First-principles data

With HSE06, we obtain for an adatom of Mn on free-standing monolayer 2H-WS2 a lowest-energy charge state for a mid-gap Fermi level of 1 e, a highest stable charge state of 1 e and a most negative thermodynamically stable charge of 0.00 e.

Calculations on Co_W–H_ad complex in free-standing monolayer 2H-WSe2 with HSE06 yield a lowest-energy charge state for a mid-gap Fermi level of 0.00 e, a highest stable charge state of 1 e and a most negative thermodynamically stable charge of -1 e.

Calculations on intralayer interstitial Mn in free-standing monolayer MoSe2 (2H phase) with HSE06 yield a lowest-energy charge state for a mid-gap Fermi level of 0.00 e, a highest stable charge state of 1 e and a most negative thermodynamically stable charge of -1 e.